First-principles data

According to r2SCAN, LaCa2SrS4 [P2/m] has a modulus of rigidity of 40.5 GPa, an elastic modulus of 100 GPa, a lateral contraction ratio ν of 0.24, a calculated density of 3.66 g/cm^3, a bulk modulus of 63.6 GPa and a universal elastic anisotropy (AU) of 0.63.
At the HSE06 level, Cu3NbP4O16 [Pm] shows a theoretical smallest direct gap of 1.03 eV.